Compound	System	Theory	Remark	Result
[TiO(C2H2O4)(H2O)4]²⁺ in aqueous solution	octahedral, singlet, ligand bound by 1 carboxyl O, protonated at carboxyl O ×2; ligand, in any protonation state: oxalate	B3LYP-D4/C-PCM with 12 explicit outer waters	a structure keeps a stray imaginary mode	mean bond length from Ti to the ligand's carboxyl O 2.500 Å; mean bond length from Ti to oxo 1.631 Å; mean bond length from Ti to water 2.049 Å; number of hydrogen bonds donated to the outer waters 9; number of hydrogen bonds accepted from the outer waters 2
aqueous [TiO(C3H4O4)(H2O)4]²⁺	octahedral, singlet, ligand bound by 1 carboxyl O, protonated at carboxyl O ×2; ligand, in any protonation state: malonate	B3LYP-D4/C-PCM with 12 explicit outer waters	-	mean bond length from Ti to the ligand's carboxyl O 2.509 Å; mean bond length from Ti to oxo 1.623 Å; mean bond length from Ti to water 2.055 Å; number of hydrogen bonds donated to the outer waters 8; number of hydrogen bonds accepted from the outer waters 1
[TiO(C7H3NO4)(H2O)3] (solvent: water)	pentagonal bipyramidal, singlet, ligand bound by 2 carboxyl O and 1 ring N; ligand, in any protonation state: dipicolinate	B3LYP-D4/C-PCM with 12 explicit outer waters	-	mean bond length from Ti to the ligand's carboxyl O 2.087 Å; mean bond length from Ti to the ligand's ring N 2.201 Å; mean bond length from Ti to oxo 1.663 Å; mean bond length from Ti to water 2.231 Å; number of hydrogen bonds donated to the outer waters 6; number of hydrogen bonds accepted from the outer waters 6
aqueous [TiO(C4H2O4)(H2O)3]	octahedral, singlet, ligand bound by 2 carboxyl O; ligand, in any protonation state: maleate	B3LYP-D4/C-PCM with 12 explicit outer waters	-	mean bond length from Ti to the ligand's carboxyl O 1.978 Å; mean bond length from Ti to oxo 1.641 Å; mean bond length from Ti to water 2.253 Å; number of hydrogen bonds donated to the outer waters 6; number of hydrogen bonds accepted from the outer waters 6